DFT results

We ran RPBE-D3//r2SCAN+rVV10 on EtCOOH adsorbed on amorphous SiO2 with 4.1 OH per nm² (intact molecule, surface coverage 0.69 nm^-2) (remark: the same calculation in r2SCAN+rVV10 missed its lab check; one small patch, and a learned potential made the glass; the surface is metastable, as it has a lower form) and found that its adsorption energy E_ads (negative = exothermic) is -1.05 eV.

When Si(OEt)4 adsorbed on fluorinated monoclinic HfO2(001), with 7.6 bridging F per nm² (intact molecule, surface coverage 0.95 nm^-2) is calculated with r2SCAN+rVV10 (remark: not checked against measurements; one of several forms of this termination; the surface is metastable, as it has a lower form; at best metastable, as a reacted form is lower in r2SCAN+rVV10), the adsorption energy E_ads (negative = exothermic) is -2.06 eV.

When SiF4 adsorbed on bare Si(100), with buckled dimers (p(2×2)) (coverage 0.85 per nm², intact) is calculated with HSE06-D3//r2SCAN+rVV10 (remark: the same calculation in r2SCAN+rVV10 missed its lab check; at best metastable, as a reacted form is lower in r2SCAN+rVV10), the adsorption energy E_ads (negative = exothermic) is -0.38 eV.

We ran rev-vdW-DF2//r2SCAN+rVV10 on Te(SiMe3)2 adsorbed on hydroxylated α-Al2O3(0001), with 15.3 bridging OH per nm² (coverage 0.73 per nm², intact) (remark: not checked against measurements) and found that its adsorption energy E_ads (negative = exothermic) is -0.81 eV.

We ran r2SCAN+rVV10//rev-vdW-DF2 on H2 adsorbed on Ru(0001) precovered with 1.9 dmbd per nm² (1.59 nm² cell, dmbd: 2,3-dimethylbutadiene) (remark: the same calculation in rev-vdW-DF2 missed its lab check on clean surfaces; an adsorbed state may be short-lived) and found that its E_ads (negative if bound) is -0.63 eV.